Q: What does a mean-field microkinetic model on RPBE//rev-vdW-DF2 (worse than guessing on published processes) give for AB-type thermal ALD of W on W(110) (A = WF$_{6}$, B = 1,3-cyclohexadiene) (doses: 10 Pa for 2 s then 100 Pa for 10 s, with 5 s purges, chd: 1,3-cyclohexadiene) (remark: this model missed its lab check; no growth of W; that may be false, as this functional puts deposition too far uphill; not yet steady)?
A: The net W loading per cycle at T = 200 °C is 0.14 atoms/nm².